Y2ZnPtO6 in C2/m
functional: MACE-MPA-0 (machine-learned potential)
formation energy: -2.30 eV per atom

D019 Co3Pt, FM configuration
functional: WC
density of states within about 0.2 eV of the Fermi level: 0.643 states/eV per atom
spin polarisation near the Fermi level: -50.77 %
largest spin moment on one atom: 1.845 μB

BiAlCl6 in R-3, no. 148
functional: vdW-DF-cx
calculated band gap: 3.13 eV

RuFeCoGa in P42/mmc, no. 131
functional: HSE
density of states within about 0.4 eV of the Fermi level: 0.304 states/eV per atom
spin polarisation near the Fermi level: -26.35 %
largest spin moment on one atom: 3.345 μB

NiAu in R-3m, no. 166, lattice fixed to that of PtAu
functional: MS-B86bl
magnetic moment: 0.35 μB per atom

CdGeP2 chalcopyrite, +0.8% isotropic strain within the (110) plane
functional: HSE
strain normal to the (110) plane: -0.518 %

La2ScAlO6 in C2/m, no. 12
functional: GW (G₀W₀@HSE06)
calculated band gap: 5.87 eV

C9H5N in P-1, no. 2, +1.5% isotropic strain within the (010) plane
functional: r²SCAN+rVV10
remark: doubtful: the cell may not be fully relaxed
hole mass (harmonic mean over directions): 3.254 m_e

YRh4Si6 in I-42m, no. 121
functional: MS0
volume: 16.0 Å³ per atom

V4Mo3Rh in P4/mmm, no. 123
functional: GGA-PBEsol
calculated band gap: 0.00 eV

Sr3CaSe4 in Pm-3m, no. 221
functional: GW (G₀W₀@PBE)
calculated smallest direct gap: 3.443 eV

AuNi2Sn2 in Pmma
functional: PET-OMat-S (machine-learned potential)
remark: without LO-TO splitting
highest zone-center phonon: 221 cm⁻¹